Ga14Zn7Ge10N32 in Pm, No. 6 by r2SCAN => shear modulus 105 GPa, Young's modulus 265 GPa